1. transition state of the gas-phase silylation Pt(CH3)2(cod) + Si2Cl6 → Pt(SiCl3)(CH3)(cod) + SiCl3CH3, singlet path, step 2 of 2; cod: 1,5-cyclooctadiene: ωB97X-D3(BJ) Si-C bond distance (bond that forms during the reaction) 1.99 Å, Si-C Mayer bond order (bond formed by the reaction) 0.88
2. gas-phase ligand exchange between SiH2ClCH3 and BH3 to form SiH3Cl and BH2CH3: ωB97X-D3(BJ) reacting Si-C bond length in reactant 1 1.86 Å, Si-C Mayer BO (reacting bond, reactant 1) 1.13, first reactant's Hirshfeld charge on silicon 0.35 e, B–H interatomic distance for the bond undergoing reaction in the second reactant 1.20 Å, Mayer bond index for the B-H bond that reacts in the second reactant 0.98, q_Hirshfeld(B) in reactant 2 0.18 e
3. second intermediate in the aqueous cleavage of the Si-C bond of SiF3-CH2Si(OH)3 (a cluster model of SiC or SiCO) by HF2⁻, 3 further explicit waters, etchant at 1 mol/L, associative path; at this point: adduct: B3LYP-D4/C-PCM Si–C_LG distance (LG: leaving group) 1.942 Å
4. first intermediate in the aqueous cleavage of the Si-C bond of Si(OH)3-CH3 (a cluster model of a low-k organosilicate) by acid hydrolysis with H3O⁺, 4 further explicit waters, etchant at 1 mol/L, dissociative path; at this point: with the bond broken and nothing in its place: B3LYP-D4/C-PCM Si–C_LG distance (LG: leaving group) 3.066 Å
5. Si(CH3)(OH)2-CH3(aq), prior to attack on the bond marked by the dash: B3LYP-D4/C-PCM Si–C_LG distance (LG: leaving group) 1.857 Å
6. the first transition state in the aqueous cleavage of the Si-C bond of SiF3-CH2Si(OH)3 (a cluster model of SiC or SiCO) by F⁻, 3 further explicit waters, etchant at 1 mol/L, associative path; at this point: Si-O forms and H transfer: B3LYP-D4/C-PCM Si–C_LG distance (LG: leaving group) 1.815 Å, imaginary frequency magnitude 45 cm⁻¹, length of the forming Si–O bond 3.327 Å, attack angle relative to the bond to the leaving group 80 °
7. the first transition state in the aqueous cleavage of the Si-C bond of Si(OH)2F-CH2SiH3 (a cluster model of SiC or SiCO) by NH2O⁻, 3 further explicit waters, etchant at 1 mol/L, associative path; at this point: Si-O forms and 2 H transfers: B3LYP-D4/C-PCM Si–C_LG distance (LG: leaving group) 1.870 Å, imaginary frequency magnitude 288 cm⁻¹, length of the forming Si–O bond 2.109 Å, attack angle relative to the bond to the leaving group 87 °
8. second intermediate in the aqueous cleavage of the Si-C bond of Si(OH)3-CH2SiH3 (a cluster model of SiC or SiCO) by HF, 6 further explicit waters, etchant at 1 mol/L, dissociative path; at this point: with the bond broken and nothing in its place: B3LYP-D4/C-PCM Si–C_LG distance (LG: leaving group) 3.753 Å
9. the intermediate in the aqueous cleavage of the Si-C bond of SiF3-CH2CH2SiH3 (a cluster model of SiC or SiCO) by OH⁻, 3 further explicit waters, etchant at 1 mol/L, associative path; at this point: adduct: B3LYP-D4/C-PCM Si–C_LG distance (LG: leaving group) 1.876 Å, Si–O distance to the incoming group 1.690 Å, angle θ between the newly formed bond and the bond to the leaving group (LG) 122 °
10. transition state of the gas-phase reaction Hf(CH3)2Cp2 + Si(CH3)(OSiH3)3 → Hf(CH3)3Cp + Si(OSiH3)3(cyclo[CHCHCHCHCH]), singlet path; second reactant: a molecular model of a methyl; surface modeled: a low-k organosilicate: ωB97X-D3(BJ) length of the forming Si–C bond 1.89 Å, Mayer bond order (MBO) of the Si–C bond being formed 0.98